Calculated properties

amorphous HfO2 with 6.7 OH per 100 Å² of surface, reaction O-[C3H9Si]* + Hf(NMe2)4 → O-Hf(NMe2)3* + [C3H9Si]NMe2 (Hf(NMe2)4 = tetrakis(dimethylamido)hafnium) at a full inhibitor layer of chlorotrimethylsilane (bound by SiMe3Cl + H* → SiC3H9* + HCl; 2.5 per nm²), less one molecule per cell,, 1.19 nm² cell, gas at 10 Pa by transition-state theory on r²SCAN+rVV10 (remark: not checked against measurements; from a constrained structure, not a true saddle; one patch of a glass that a learned potential made; other bonds change too; with estimated vibrations) -> log10 of the first-order pre-exponential factor for reaction of the adsorbed species in s⁻¹ at 250 °C 7.5, log k (base 10, k in s⁻¹) for the surface reaction from the adsorbed state at 250 °C -1.6
Si(100)-(2×1):Cl with one Cl per dimer atom, reaction aniline → NHPh* + H* (by N-H scission, opening one of the surface's Si-Si bonds), 1.18 nm² cell, gas at 10 Pa by transition-state theory on r²SCAN+rVV10 (remark: this method missed its lab check on sticking probabilities; with estimated vibrations) -> log10 of the first-order pre-exponential factor for reaction of the adsorbed species in s⁻¹ at 250 °C 11.0, log k (base 10, k in s⁻¹) for the surface reaction from the adsorbed state at 250 °C -2.9
Cu native-oxide surrogate, Cu2O(100) with 5.6 bridging OH per square nanometer, reaction [C2H5O]* + Ru(tmm)(CO)3 → [C2H5O]Ru(tmm)(CO)2* + CO (Ru(tmm)(CO)3 = tricarbonyl(trimethylenemethane)ruthenium) at a full inhibitor layer of ethanol (bound by EtOH + OH* → C2H5O* + H2O; 5.6 per nm²), less one molecule per cell,, 1.43 nm² cell, gas at 10 Pa by transition-state theory on r²SCAN+rVV10 (remark: not checked against measurements; a higher saddle may lie on the way; a surface atom is drawn up, over an unknown barrier; an unconfirmed saddle; with estimated vibrations) -> log10 of the first-order pre-exponential factor for reaction of the adsorbed species in s⁻¹ at 250 °C 12.4, log k (base 10, k in s⁻¹) for the surface reaction from the adsorbed state at 250 °C -13.5
bare Cu(111), reaction [C6H5S]* + Ru(tmm)(CO)3 → [C6H5S]Ru(tmm)(CO)2* + CO (Ru(tmm)(CO)3 = tricarbonyl(trimethylenemethane)ruthenium) at a full inhibitor layer of benzenethiol (bound by PhSH → C6H5S* + ½ H2; 5.4 per nm²), less one molecule per cell,, 1.48 nm² cell, gas at 10 Pa by transition-state theory on r²SCAN+rVV10 (remark: not checked against measurements; a lower path may exist; from a constrained structure, not a true saddle; with estimated vibrations) -> log10 of the first-order pre-exponential factor for reaction of the adsorbed species in s⁻¹ at 250 °C 13.0, log k (base 10, k in s⁻¹) for the surface reaction from the adsorbed state at 250 °C -30.0
amorphous Al2O3 with 7.2 OH per 100 Å² of surface, reaction [CHO2]* + MoO2Cl2 → Cl* + [CHO2]MoO2Cl* at a full inhibitor layer of HCOOH (bound by HCOOH + OH* → CHO2* + H2O; 4.5 per nm²), less one molecule per cell,, 1.11 nm² cell, gas at 10 Pa by transition-state theory on r²SCAN+rVV10 (remark: not checked against measurements; one patch of a glass that a learned potential made; other bonds change too; the slab has a lower form; with estimated vibrations) -> log10 of the first-order pre-exponential factor for reaction of the adsorbed species in s⁻¹ at 400 °C 13.2, log k (base 10, k in s⁻¹) for the surface reaction from the adsorbed state at 400 °C 5.9
bare tungsten(110), reaction [C2H3O2]* + Hf(NO3)4 → NO3* + [C2H3O2]Hf(NO3)3* at a full inhibitor layer of acetic acid (bound by AcOH → C2H3O2* + ½ H2; 7.4 per nm²), 1.48 nm² cell, gas at 10 Pa by transition-state theory on r²SCAN+rVV10 (remark: not checked against measurements; from a constrained structure, not a true saddle; the adsorbed precursor is ionized, so this holds only at about one per cell; with estimated vibrations) -> log10 of the first-order pre-exponential factor for reaction of the adsorbed species in s⁻¹ at 250 °C 11.2, log k (base 10, k in s⁻¹) for the surface reaction from the adsorbed state at 250 °C -28.8
bare TiN(100), reaction Ru(EtCp)(dmpd) → Ru(EtCp)* + dmpd* (Ru(EtCp)(dmpd) = (2,4-dimethylpentadienyl)(ethylcyclopentadienyl)ruthenium) at a full inhibitor layer of aniline (bound by aniline → C6H6N* + ½ H2; 4.5 per nm²), 1.78 nm² cell, gas at 10 Pa by transition-state theory on r²SCAN+rVV10 (remark: not checked against measurements; a surface atom is drawn up, over an unknown barrier; from a constrained structure, not a true saddle; its electronic state is in doubt; with estimated vibrations) -> log10 of the first-order pre-exponential factor for reaction of the adsorbed species in s⁻¹ at 250 °C 13.6, log k (base 10, k in s⁻¹) for the surface reaction from the adsorbed state at 250 °C -47.5
amorphous SiO2 surface with a Si-CH3 density of 4.1 nm⁻², reaction RuO4 → RuO4* (with its Ru=O added across a bond of the surface's Si, which opens), 1.45 nm² cell, gas at 10 Pa by transition-state theory on r²SCAN+rVV10 (remark: this method missed its lab check on sticking probabilities; a lower, reacted state exists; may include the release of crowding strain; one patch of a glass that a learned potential made; the slab may have a lower form; with estimated vibrations) -> log10 of the first-order pre-exponential factor for reaction of the adsorbed species in s⁻¹ at 250 °C 11.6, log k (base 10, k in s⁻¹) for the surface reaction from the adsorbed state at 250 °C -5.8
bare Mo(110), reaction Mo(NtBu)2(NMe2)2 → Mo(NtBu)2(NMe2)* + NMe2* (Mo(NtBu)2(NMe2)2 = bis(tert-butylimido)bis(dimethylamido)molybdenum) at a full inhibitor layer of aniline (bound by aniline → C6H6N* + ½ H2; 2.6 per nm²), 1.54 nm² cell, gas at 10 Pa by transition-state theory on r²SCAN+rVV10 (remark: not checked against measurements; from a constrained structure, not a true saddle; with estimated vibrations) -> log10 of the first-order pre-exponential factor for reaction of the adsorbed species in s⁻¹ at 250 °C 8.5, log k (base 10, k in s⁻¹) for the surface reaction from the adsorbed state at 250 °C -24.0
OH- and NH-terminated β-Si3N4(0001) (6.0 OH/nm², 6.0 NH/nm²), reaction Ru(PhEt)(Et-chd) → Ru(PhEt)* + Et-chd (Ru(PhEt)(Et-chd) = (1-ethyl-1,4-cyclohexadiene)(ethylbenzene)ruthenium), 1.50 nm² cell, gas at 10 Pa by transition-state theory on r²SCAN+rVV10 (remark: this method missed its lab check on sticking probabilities; a lower path may exist; from a constrained structure, not a true saddle; the slab has a lower form; with estimated vibrations) -> log10 of the first-order pre-exponential factor for reaction of the adsorbed species in s⁻¹ at 250 °C 12.1, log k (base 10, k in s⁻¹) for the surface reaction from the adsorbed state at 250 °C -16.0
model Ru native oxide: disordered RuO2 overlayer on Ru(0001), 3.8 OH per nm², reaction RuO4 → RuO3* + O*, 1.57 nm² cell, gas at 10 Pa by transition-state theory on r²SCAN+rVV10 (remark: this method missed its lab check on sticking probabilities; a structure isn't fully relaxed; includes a rearrangement of the surface; its electronic state is in doubt; one patch of a glass that a learned potential made; with estimated vibrations) -> log10 of the first-order pre-exponential factor for reaction of the adsorbed species in s⁻¹ at 250 °C 13.6, log k (base 10, k in s⁻¹) for the surface reaction from the adsorbed state at 250 °C 5.8
bare iridium(111), reaction SiMe3(NMe2) → SiMe3* + NMe2* (SiMe3(NMe2) = (dimethylamino)trimethylsilane), 1.02 nm² cell, gas at 10 Pa by transition-state theory on r²SCAN+rVV10 (remark: this method missed its lab check on sticking probabilities; a structure isn't fully relaxed; with estimated vibrations) -> log10 of the first-order pre-exponential factor for reaction of the adsorbed species in s⁻¹ at 250 °C 11.6, log k (base 10, k in s⁻¹) for the surface reaction from the adsorbed state at 250 °C 1.7